Calculated properties

the gas-phase reaction WF6 + cyclo[CH2SiH2CH2SiH2] → W(CH2SiH2CH2SiH2F)F5 (second reactant: a molecular model of a carbosilane ring of two Si; surface modeled: a low-k organosilicate) was studied in ωB97X-D3(BJ), where its Hirshfeld charge on the W in the product equals 0.92 e and its Hirshfeld charge on the Si at the reaction site in the product equals 0.42 e. Within rev-vdW-DF2 on r2SCAN+rVV10 geometries, the reaction P-O + NH3 → P-NH2 + H-O of one molecule with one P-O bond in borophosphosilicate glass (Si28B6P4O75, B:P:Si = 3:2:14) (average of 3 typical bonds) (remark: the same calculation in r2SCAN+rVV10 missed its lab check on reaction energies; the glass is a bond-switching model) is found to have a reaction energy (from the free gas and the empty glass, negative if favourable) of 0.09 eV. the gas-phase reaction NiI2 + SiH4 → NiHI + SiH3I was studied in transition-state theory on CCSD(T)//PBE0-D3(BJ) (remark: not checked against measurements; the saddle lies below the separated products; the program warned about an electronic state; a large T1 diagnostic; oxidative addition wasn't searched), where its log10 of the rate per molecule in s⁻¹ under 100 Pa of the co-reactant (200 °C) equals -2.9, its log10 of the rate per molecule in s⁻¹ under 100 Pa of the co-reactant (300 °C) equals -1.6 and its log10 of the rate per molecule in s⁻¹ under 100 Pa of the co-reactant (400 °C) equals -0.6. Within PBE0-D3(BJ)//ωB97X-D3(BJ), the gas-phase dissociative ionization e⁻ + ZnEt(NCO) → ZnEt + NCO⁺ + 2 e⁻ (remark: not checked against measurements) is found to have a thermochemical threshold energy at 0 K of 16.19 eV. one zinc atom on an unsupported, defect-free monolayer of GaSe (transition state for permeation through the layer) was studied in r2SCAN+rVV10, where its deformation energy of the sheet equals 1.92 eV. SrTiO3 (perovskite, 4 f.u. cell, 1 La in place of Sr, 1 N in place of O) (stress-free P1 cell, most stable ordering found, pseudocubic frame with a ≤ b ≤ c, single-domain state at 0 K, strain held fixed) was studied in LDA (remark: the same calculation in r2SCAN+rVV10 missed its lab check; the cell is polar, so this may be a frozen ferroelectric's response; omits the quantum motion that keeps real SrTiO3 non-polar), where its mean static permittivity equals 203, its static permittivity along a equals 173, its static permittivity along b equals 112 and its static permittivity along c equals 325. Within r2SCAN + Boltzmann transport with a constant relaxation time, Zr4Al3 intermetallic (space group P6/mmm) (cell and coordinates from the r²SCAN meta-GGA) (remark: this method missed its lab check on Hall coefficients for a constant mean free path; may not be converged) is found to have an ordinary weak-field Hall coefficient at 295 K (negative if electron-like) (field along a) of 1.13 ×10⁻¹⁰ m³/C, an ordinary weak-field Hall coefficient at 295 K (negative if electron-like) (field along c) of 7.06 ×10⁻¹⁰ m³/C and an ordinary weak-field Hall coefficient at 295 K (negative if electron-like) (averaged over directions) of 3.11 ×10⁻¹⁰ m³/C. HCHO surface species on an Al3Ta(110) slab with aluminum termination was studied in r2SCAN+rVV10//rev-vdW-DF2 (remark: the same calculation in rev-vdW-DF2 missed its lab check), where its adsorption energy (negative if bound) equals -1.74 eV and its formation energy (against CH4(g), H2O(g) and H2(g)) equals 0.87 eV. Within r2SCAN+rVV10 on rescaled rev-vdW-DF2 geometries, Br in place of one Rh atom 1.2 Å below the Rh(110) surface (Br relaxes off the site) (remark: the same calculation in rev-vdW-DF2 missed its lab check on pure metals) is found to have a substitution energy (Br taken from gaseous HBr minus ½ H2, Rh returned to solid Rh) of -0.84 eV and a segregation energy (from the like site 5.2 Å deep, negative if this site is favored) of -4.11 eV. a 5-layer stack of BN in Ab Bc Ab Ca Ab stacking (site letters run upward through the stack, cations lowercase and anions uppercase) was studied in r2SCAN+rVV10 (remark: not checked against measurements), where its mean electrostatic potential at layer 5's atoms minus layer 4's (from the bottom) equals 90.2 mV and its electron transfer upward from layer 4 to layer 5 equals -2.99 ×10¹² cm⁻². cation-anion co-doped m-HfO2 (P21/c), V on 3.12% of cation sites, N on 1.56% of anion sites (stress-free, Hf31VO63N SQS supercell, one configuration) was studied in PBEsol, where its mean static permittivity (at fixed strain) equals 18.9, its lowest principal static permittivity (at fixed strain) equals 15.8, its middle principal static permittivity (at fixed strain) equals 20.0 and its highest principal static permittivity (at fixed strain) equals 20.9. Within transition-state theory on rev-vdW-DF2//r2SCAN+rVV10, tetrakis(dimethylamido)zirconium adsorbed on clean (0001) facet of Ru (1.01 nm² supercell, gas pressure 10 Pa) (remark: this method missed its lab check on desorption; crowded by its periodic images) is found to have a log10 of the equilibrium fractional coverage by the intact molecule, ignoring reactions (250 °C) of 0.0.